Simulation summary

Calculations on a Hf atom (bonded to 6 O at 2.04 to 2.17 Å; 2.2 Å from the defect's centre; 6.2 Å into the monoclinic HfO2 from the other interface) at an O vacancy (charge +1; spin moment 1 μB; 5.9 Å into the monoclinic HfO2 from the interface) in a stack of monoclinic HfO2(001) on amorphous SiO2 with DFT-HSE06 (remark: one small model of the interface) yield an intrinsic-atomic-orbital (IAO) charge of Hf (ground state) of 1.46 e.